Simulation summary

We ran PBEsol on tetragonal (P42/nmc) Hf0.5Zr0.5O2 with Ba on 3.12% of the cation sites and compensating vacancies on 1.56% of the O sites (clamped to the polar phase's (001) plane at -2% biaxial strain, in its own lowest orientation, one quasi-random Zr16Hf15BaO63 cell) (remark: not checked against measurements; the tetragonal cell is distorted, and is tetragonal only on average) and found that its shortest edge of the pseudocubic cell is 4.936 Å, its middle edge of the pseudocubic cell is 5.157 Å and its longest edge of the pseudocubic cell is 5.187 Å.
When orthorhombic antipolar Hf0.5Zr0.5O2 (space group No. 61, Pbca) containing lanthanum on 6.25% of its cation sites and charge-balancing oxygen vacancies on 1.56% of its O sites (epitaxially strained to the (111) plane of the polar phase at +1% biaxial strain, in its own lowest-energy orientation, single Hf15Zr15La2O63 SQS) is calculated with LDA (remark: not checked against measurements), the shortest edge of the pseudocubic cell is 5.021 Å, the middle edge of the pseudocubic cell is 5.072 Å and the longest edge of the pseudocubic cell is 5.239 Å.
When Mn-substituted m-phase ZrO2 (P21/c) with a Mn cation fraction of 3.12% and a compensating O-vacancy fraction of 1.56% (stress-free, Zr31MnO63 SQS supercell, one configuration) is calculated with r2SCAN+rVV10 (remark: not checked against measurements), the shortest edge of the pseudocubic cell is 5.139 Å, the middle edge of the pseudocubic cell is 5.214 Å and the longest edge of the pseudocubic cell is 5.306 Å.
We ran PBEsol on orthorhombic Hf0.5Zr0.5O2 (space group Pbca, antipolar) (epitaxially strained to the (111) plane of the polar phase at +2% biaxial strain, in its own lowest-energy orientation, single Hf16Zr16O64 SQS) (remark: not checked against measurements) and found that its shortest edge of the pseudocubic cell is 5.061 Å, its middle edge of the pseudocubic cell is 5.095 Å and its longest edge of the pseudocubic cell is 5.278 Å.
We ran LDA on polar orthorhombic (Pca21) HfO2 (clamped to the polar phase's (011) plane at +3% biaxial strain, in its own lowest orientation) (remark: not checked against measurements) and found that its shortest edge of the pseudocubic cell is 4.986 Å, its middle edge of the pseudocubic cell is 5.024 Å and its longest edge of the pseudocubic cell is 5.338 Å.
We ran r2SCAN+rVV10 on tetragonal (P42/nmc) Hf0.5Zr0.5O2 with uncompensated vacancies on 3.12% of the O sites (clamped to the polar phase's (111) plane at +2% biaxial strain, in its own lowest orientation, one quasi-random Hf16Zr16O62 cell) (remark: not checked against measurements; the tetragonal cell is distorted, and is tetragonal only on average) and found that its shortest edge of the pseudocubic cell is 5.085 Å, its middle edge of the pseudocubic cell is 5.095 Å and its longest edge of the pseudocubic cell is 5.218 Å.
When antipolar orthorhombic ZrO2 (space group Pbca) in which scandium substitutes for 12.5% of the cations and fluorine for 6.25% of the anions (stress-free, Zr28Sc4O60F4 SQS supercell, one configuration) is calculated with PBEsol (remark: not checked against measurements), the shortest edge of the pseudocubic cell is 5.019 Å, the middle edge of the pseudocubic cell is 5.081 Å and the longest edge of the pseudocubic cell is 5.239 Å.
When Ca-substituted m-phase HfO2 (P21/c) with a Ca cation fraction of 3.12% and a compensating O-vacancy fraction of 1.56% (stress-free, Hf31CaO63 SQS supercell, one configuration) is calculated with LDA (remark: not checked against measurements), the shortest edge of the pseudocubic cell is 5.060 Å, the middle edge of the pseudocubic cell is 5.145 Å and the longest edge of the pseudocubic cell is 5.228 Å.
We ran PBEsol on Ti-alloyed polar Pca2₁ HfO2 with Ti on 6.25% of cation sites (epitaxially strained to the (001) plane of the polar phase at -1% biaxial strain, in its own lowest-energy orientation, single Hf30Ti2O64 SQS) (remark: not checked against measurements) and found that its shortest edge of the pseudocubic cell is 4.949 Å, its middle edge of the pseudocubic cell is 5.060 Å and its longest edge of the pseudocubic cell is 5.167 Å.
When antipolar orthorhombic (Pbca) HfO2 with Y on 6.25% of cation sites, compensating vacancies on 1.56% and uncompensated vacancies on 1.56% of O sites (stress-free, Hf30Y2O62 SQS supercell, one configuration) is calculated with r2SCAN+rVV10 (remark: not checked against measurements), the shortest edge of the pseudocubic cell is 5.022 Å, the middle edge of the pseudocubic cell is 5.059 Å and the longest edge of the pseudocubic cell is 5.234 Å.
When ZrO2, polar orthorhombic phase (Pca21) (lattice-matched to the polar phase's (111) plane under +2% biaxial strain, in its own preferred orientation by energy) is calculated with PBEsol (remark: not checked against measurements), the shortest edge of the pseudocubic cell is 5.090 Å, the middle edge of the pseudocubic cell is 5.101 Å and the longest edge of the pseudocubic cell is 5.305 Å.
When Al-doped tetragonal (P42/nmc) ZrO2 with Al on 6.25% of cation sites and compensating vacancies on 1.56% of O sites (epitaxially strained to the (111) plane of the polar phase at -3% biaxial strain, in its own lowest-energy orientation, single Zr30Al2O63 SQS) is calculated with r2SCAN+rVV10 (remark: not checked against measurements), the shortest edge of the pseudocubic cell is 5.052 Å, the middle edge of the pseudocubic cell is 5.061 Å and the longest edge of the pseudocubic cell is 5.225 Å.
When P42/nmc tetragonal Hf0.5Zr0.5O2 containing 6.25% germanium and 6.25% titanium on the metal sites (stress-free, Hf14Zr14Ge2Ti2O64 SQS supercell, one configuration) is calculated with LDA (remark: not checked against measurements; the tetragonal cell is distorted, and is tetragonal only on average; the atoms moved further after the cell was relaxed, which leaves some stress), the shortest edge of the pseudocubic cell is 4.989 Å, the middle edge of the pseudocubic cell is 4.999 Å and the longest edge of the pseudocubic cell is 5.130 Å.
When Ba-substituted m-phase HfO2 (P21/c) with a Ba cation fraction of 3.12% and a compensating O-vacancy fraction of 1.56% (epitaxially strained to the (111) plane of the polar phase at -2% biaxial strain, in its own lowest-energy orientation, single Hf31BaO63 SQS) is calculated with r2SCAN+rVV10 (remark: not checked against measurements; the monoclinic phase is strongly distorted), the shortest edge of the pseudocubic cell is 5.050 Å, the middle edge of the pseudocubic cell is 5.136 Å and the longest edge of the pseudocubic cell is 5.348 Å.
When ZrO2:Ti (12.5 cat%) in the monoclinic P21/c phase (epitaxially strained to the (001) plane of the polar phase at 0% biaxial strain, in its own lowest-energy orientation, single Zr28Ti4O64 SQS) is calculated with PBEsol (remark: not checked against measurements), the shortest edge of the pseudocubic cell is 5.007 Å, the middle edge of the pseudocubic cell is 5.241 Å and the longest edge of the pseudocubic cell is 5.246 Å.
When antipolar orthorhombic (Pbca) HfO2 co-doped with 3.12 cat.% Y and 3.12 cat.% Ta (stress-free, Hf30YTaO64 SQS supercell, one configuration) is calculated with r2SCAN+rVV10 (remark: not checked against measurements), the shortest edge of the pseudocubic cell is 4.997 Å, the middle edge of the pseudocubic cell is 5.053 Å and the longest edge of the pseudocubic cell is 5.223 Å.